First-principles data

PrCuAl3 (space group I4mm) was studied in r2SCAN (remark: 4f moments left out), where its net magnetic moment equals 0.00 μB per atom.

Immm Li2PdO2(001) on P21/c ZrO2(11-1) was studied in r2SCAN+rVV10, where its work of separation equals 1.48 J/m², its shortest distance across equals 1.86 Å and its interface dipole equals -1.45 eV.

the Al$_{0.3125}$Ga$_{0.6875}$As$_{0.5}$P$_{0.5}$/In$_{0.125}$Ga$_{0.875}$As$_{0.8125}$P$_{0.1875}$ heterojunction grown on GaAs(001) was studied in HSE06 with spin–orbit coupling, where its electron barrier from the first layer into the second equals -0.246 eV, its hole barrier from the first layer into the second equals -0.288 eV, its calculated first layer's gap equals 1.84 eV and its calculated second layer's gap equals 1.30 eV.

Cu(100) covered by Pd$_3$Te$_2$(010), coincidence cell 3 was studied in r2SCAN+rVV10, where its work of separation equals 2.55 J/m², its shortest distance across equals 2.51 Å and its contact potential equals 0.116 eV.

Within r2SCAN, WSr$_3$O$_6$ (space group P2$_1$/c) is found to have a formation energy of -2.99 eV per atom.

Within r2SCAN+rVV10 with HSE06 band edges, W(110) on ScPO4(100) (zircon structure) is found to have an electron barrier of 2.07 eV.

Within r2SCAN+rVV10, Lu(10$\bar{1}$0) covered by ScAl$_3$(100) is found to have a work of separation of 2.88 J/m², a shortest distance across of 2.78 Å and a contact potential of 0.706 eV.

the NaHoS$_2$(10$\bar{1}$4)/CuGaSe$_2$(110) heterojunction, coincidence cell 2 was studied in r2SCAN+rVV10 with HSE06 band edges (remark: 4f levels left out), where its valence offset (film less substrate) equals -1.74 eV and its conduction offset (film less substrate) equals 0.00970 eV.

PaAs$_2$(001) covered by In(101) was studied in r2SCAN+rVV10, where its work of separation equals 0.972 J/m², its shortest distance across equals 2.86 Å and its contact potential equals -0.620 eV.

Within HSE06, CaBa$_2$P$_2$ (space group P2$_1$/c) is found to have a calculated least direct gap of 2.18 eV and a calculated band gap with spin-orbit coupling of 2.18 eV.

Within r2SCAN+rVV10 with HSE06 band edges, hexagonal CdSe(11$\bar{2}$0) contacted by LaNi$_2$(100) (remark: this method failed a lab check: a barrier's change between two metals on one substrate) is found to have an electron barrier of -0.263 eV and a hole barrier of 1.72 eV.

a Pb(001)/rock salt-type TaC(001) stack was studied in r2SCAN+rVV10, where its work of separation equals 0.970 J/m², its work of adhesion (at most twice the metal's surface energy) equals 0.933 J/m², its contact angle equals 0 degrees and its spacing equals 2.80 Å.